First-principles data

In0.95Sn0.05O1.52 glass
functional: r²SCAN
remark: a learned potential made the glass
static dielectric constant: 17.532

Ge40Se26Te34 glass
functional: r²SCAN
remark: a learned potential made the glass
static dielectric constant: 20.658